DFT results

Q: What does DFT-PBE give for omeiite (OsAs$_{2}$) in Pnnm?
A: The formation energy per atom is -0.22 eV atom⁻¹.

Task: estimate the TPSS result for hexagonal Au2 Ba1 in P6/mmm.
Answer: formation energy per atom -0.65 eV atom⁻¹

Q: What does PW91 give for rhombohedral Bi1 Li1 O3 in R$\bar{3}$ (remark: doubtful: it includes the strain energy of another functional's geometry)?
A: The formation energy per atom is -1.15 eV atom⁻¹.

Q: What does revPBE give for trigonal C3 Hf1 Ta2 in P$\bar{3}$m1 (remark: doubtful: it includes the strain energy of another functional's geometry)?
A: The formation energy per atom is -0.78 eV atom⁻¹.

Task: estimate the DFT-PBE result for Na2S3 in Cmc21.
Answer: formation energy per atom -0.67 eV atom⁻¹
Measurements on Na2S3 (phase not stated) find a formation enthalpy of -103.4 kcal/mol (298 K).

Q: What does MACE-MPA-0 (machine-learned potential) give for tetragonal Ag1 Cu2 Ni1 in P4/mmm?
A: The formation energy per atom is 0.14 eV atom⁻¹.

Task: estimate the DFT-PBE result for NiIn3 in P63/mmc (remark: doubtful: it includes the strain energy of another functional's geometry).
Answer: formation energy per atom 0.13 eV atom⁻¹

Q: What does LAK give for rhombohedral Mg1 S3 Se2 Zn4 in R3m (remark: doubtful: it includes the strain energy of another functional's geometry)?
A: The formation energy per atom is -1.12 eV atom⁻¹.